According to HSEsol, a 2D form of ScSbSeTe2 (remark: doubtful) has an EA of 5.0 eV.
According to DFT (PBE), a 2D form of antimony telluride (+2% biaxial strain in its plane) has an EA of 4.6 eV.
At the DFT (PBE) level, a 2D form of P2SeS2 shows an EA of 3.7 eV.
According to r2SCAN+rVV10, a 2D form of SnSb2S2Te2 (remark: doubtful) has an EA of 4.1 eV.
At the DFT (PBEsol) level, a sheet of MoSSe (remark: doubtful) shows an EA of 4.4 eV.
At the HSE03 level, a 2D form of gallium selenide shows an EA of 3.7 eV.
At the r2SCAN meta-GGA level, a 2D form of Sc2Ge2S5 shows an EA of 5.0 eV.
According to HSE06@PBE, a sheet of Zr4SSe7 (+1.5% biaxial strain in its plane) has an EA of 4.7 eV.
At the DFT (PBEsol) level, a 2D form of Bi3SbSe6 shows an EA of 5.1 eV.
At the HSE06 hybrid DFT level, a 2D form of NiClBr (remark: doubtful) shows an EA of 3.7 eV.
According to DFT (PBEsol), a 2D form of tungsten ditelluride has an EA of 3.5 eV.
According to DFT (PBE), a 2D form of ordered Ge0.5Sn0.5Se2 (+2.4% biaxial strain in its plane) has an EA of 5.7 eV.
According to DFT (PBE), a 2D form of HgTaSeS2 has an EA of 4.4 eV.
According to rev-vdW-DF2, a 2D form of GeSb2Se4 (remark: doubtful) has an EA of 5.8 eV.
According to HSEsol, a sheet of Hf2ZrTiS8 has an EA of 5.4 eV.
According to HSE06@PBE, a 2D form of GeBi2Te4 (-1% uniaxial strain in its plane, at right angles to a shortest lattice vector) (remark: doubtful) has an EA of 4.1 eV.
According to DFT (PBEsol), a 2D form of copper indium telluride has an EA of 4.1 eV.
At the r2SCAN meta-GGA level, a 2D form of Sn2CO2 shows an EA of 6.0 eV.
At the DFT (PBEsol) level, a 2D form of Sn3PbS2Se2 (-1.5% biaxial strain in its plane) (remark: doubtful) shows an EA of 3.4 eV.
At the revPBE level, a 2D form of CrFeBr6 (chromium iron bromide) (+0.8% biaxial strain in its plane) (remark: not the ground state) shows an EA of 5.9 eV.
At the DFT-LDA level, a 2D form of HfW2S3Se3 (+1% biaxial strain in its plane) (remark: doubtful) shows an EA of 5.6 eV.
At the r2SCAN meta-GGA level, a 2D form of ordered In0.5Ga0.5Te (remark: doubtful) shows an EA of 4.0 eV.
According to DFT (PBEsol), a sheet of CrOCl (+2.4% biaxial strain in its plane) has an EA of 5.1 eV.
According to DFT (PBE), a 2D form of MoSeTe (+3% uniaxial strain along a shortest lattice vector, other dimensions held) (remark: doubtful) has an EA of 3.7 eV.
According to r2SCAN meta-GGA, a 2D form of ordered WTe0.5Se1.5 (remark: doubtful) has an EA of 3.9 eV.
At the HSE06 hybrid DFT level, a 2D form of ordered W0.5Mo0.5Se2 shows an EA of 3.7 eV.
At the r2SCAN meta-GGA level, a 2D form of tin diselenide shows an EA of 5.2 eV.
According to HSE06 hybrid DFT, a 2D form of copper tungsten sulfide (+2% biaxial strain in its plane) has an EA of 4.2 eV.
At the DFT (PBE) level, a sheet of PtS2 shows an EA of 4.6 eV.
According to DFT-LDA, a 2D form of ordered Mo0.5W0.5Te2 has an EA of 3.8 eV.
At the r2SCAN meta-GGA level, a 2D form of GeSb2Se2Te2 (+1% uniaxial strain in its plane, at right angles to a shortest lattice vector) (remark: doubtful) shows an EA of 4.0 eV.
At the DFT (PBE) level, a 2D form of Bi2Te2S (+3.6% uniaxial strain along a shortest lattice vector, other dimensions held) shows an EA of 4.8 eV.